First-principles data

GGA-PBE gives SnPb<sub>3</sub>TeSe<sub>3</sub> (space group Cm) a ΔE<sub>f</sub> of -0.5 eV atom⁻¹. SevenNet-0 (machine-learned potential) gives ordered FeSn<sub>0.25</sub>Si<sub>0.75</sub> (space group R3) a ΔE<sub>f</sub> of -0.3 eV atom⁻¹. r²SCAN gives bixbyite Sc<sub>2</sub>O<sub>3</sub> (remark: doubtful: it includes the strain energy of another functional's geometry) a ΔE<sub>f</sub> of -3.9 eV atom⁻¹. In the lab, it shows a formation enthalpy of -1906.7 kJ/mol, or -3.9523 eV/atom (298 K). PET-OMat-S (machine-learned potential) predicts that ZrSnTe<sub>4</sub> (space group P-4m2) has a ΔE<sub>f</sub> of -0.4 eV atom⁻¹. AM05 gives HfZrGe2O8 (space group I-4) (remark: doubtful: it includes the strain energy of another functional's geometry) a ΔE<sub>f</sub> of -2.6 eV atom⁻¹. DFT-LDA gives ordered PbS<sub>0.5</sub>Se<sub>0.5</sub> (space group Amm2) (remark: doubtful: it includes the strain energy of another functional's geometry) a ΔE<sub>f</sub> of -0.5 eV atom⁻¹. DFT-LDA predicts that IrCoSi<sub>2</sub> (space group Pmn2<sub>1</sub>) (remark: doubtful: it includes the strain energy of another functional's geometry) has a ΔE<sub>f</sub> of -0.6 eV atom⁻¹. GGA-PBE gives Ru<sub>6</sub>GeSi<sub>2</sub> (space group P-62m) a ΔE<sub>f</sub> of -0.2 eV atom⁻¹. GGA-PBE predicts that VTiTe<sub>4</sub> (space group P2/m) (remark: doubtful: it includes the strain energy of another functional's geometry) has a ΔE<sub>f</sub> of -0.5 eV atom⁻¹. PET-OMAD-S (machine-learned potential) predicts that ordered Ga<sub>0.2</sub>Sc<sub>0.8</sub>N (space group R-3m) has a ΔE<sub>f</sub> of -1.7 eV atom⁻¹. GGA-PBE gives Ir<sub>3</sub>Si (space group Pm-3m) a ΔE<sub>f</sub> of -0.1 eV atom⁻¹. In the lab, Ir3Si (I4/mcm) shows a formation enthalpy of -36.7 kcal/mol (298 K). PET-OMAD-S (machine-learned potential) predicts that Hf<sub>2</sub>NbN<sub>2</sub> (space group R3m) has a ΔE<sub>f</sub> of -1.5 eV atom⁻¹. PET-OMAD-S (machine-learned potential) predicts that PbGeSTe (space group Pmmn) has a ΔE<sub>f</sub> of -0.3 eV atom⁻¹. PBE+U gives Cs<sub>2</sub>Ni<sub>2</sub>O<sub>3</sub> (space group P2<sub>1</sub>/c) a ΔE<sub>f</sub> of -1.1 eV atom⁻¹. vdW-DF-cx predicts that ordered Ba<sub>0.5</sub>Sr<sub>0.5</sub>ZrO<sub>3</sub> (space group Pmm2) (remark: doubtful: it includes the strain energy of another functional's geometry) has a ΔE<sub>f</sub> of -3.6 eV atom⁻¹. SevenNet-l3i5 (machine-learned potential) predicts that Sr<sub>2</sub>PtTeO<sub>6</sub> (space group I4/m) has a ΔE<sub>f</sub> of -1.6 eV atom⁻¹.